Computed values

BaSrNi2O6 (P-6m2) | r2SCAN (remark: doubtful: the cell and its end members may not have kept one structure) | BaNiO3–SrNiO3 mixing energy (P63/mmc endmembers as reference) 12.76 meV/atom